DFT-r2SCAN gives the monoclinic β polymorph of Ga2O3 (C2/m) with Ga-site As doping (site fraction 8.33%, dopant density 3.2×10²¹/cm³) (periodic dopant array (neutral), site among 6 O, lattice not relaxed for doping (undoped r2SCAN), Cs point group at the site) (remark: not checked against measurements) a Δa/a₀ on relaxing the cell of 1.438 %, a strain along the b axis on full cell relaxation of 0.859 %, a relaxed-cell strain normal to the ab plane of 0.507 %, a linear lattice dilation per unit dopant density of 2.95 Å3 and a computed bandgap shift caused solely by the dopants' lattice strain of -0.217 eV.